Calculated properties

Compound	Symmetry	System	Method	Remark	Result	measured
SbTeSe3	P21/m	at 3 GPa	PBEsol	doubtful: the cell's symmetry or starting geometry may have kept it from a lower structure	DOS near EF (about ±0.2 eV) 0.367 states/eV per atom	-
cadmium manganese selenide (CdMnSe2)	R3m, rhombohedral	-	r2SCAN	not the ground state	formation energy per atom -0.83 eV per atom	-
molybdenum platinum sulfide (MoPt2S6)	C2/m, monoclinic	-	HSE06	-	net magnetization 0.23 μB per atom	-
V2Fe3Ni4	C2/m	-	mBEEF	doubtful	DOS near EF (about ±0.2 eV) 0.694 states/eV per atom; near-EF spin polarization -25.42 %; largest local magnetic moment (spin contribution) 2.638 μB	-
Al6 N5 P1	R3, rhombohedral	-	PET-OMAD-S (machine-learned potential)	-	G_VRH 90.01 GPa; Hill-averaged Young's modulus 228.2 GPa; stiffness matrix element C11 301.7 GPa; stiffness matrix element C12 117.5 GPa; stiffness matrix element C13 86.63 GPa; stiffness matrix element C33 292.1 GPa	-
Ca2Cu2ZnO2S2	I4/mmm	-3% biaxial strain in the (100) plane	r2SCAN	-	mh* (harmonic average over directions) 0.701 m₀; total energy per atom referenced to zero strain 15.31 meV per atom; average in-plane normal stress (+ tensile, − compressive) -5.786 GPa	-
alpha-Ga2O3	R-3c	-	HSE06	-	calculated bandgap 4.52 eV	band gap 5.1 eV (α, corundum)
Cd1 Cr1 I1 O6	P-31m, trigonal	-	r2SCAN	-	calculated bandgap 0.00 eV	-